Computed values

DFT (r2SCAN) run on added argon atom in amorphous TiSi, mean over cells, without zero-point energy (remark: not checked against measurements; the chain of hops may not join up in DFT; for H in metallic glasses such barriers are mostly above the measured ones; a learned potential made the glass) finished: permeation barrier per Ar atom with respect to Ar gas = 7.39 eV